Calculations on gaseous Ru(CH3)2F3 with PBE0-D3(BJ)//ωB97X-D3(BJ) yield a doublet-minus-quartet energy of 33.6 kJ mol⁻¹.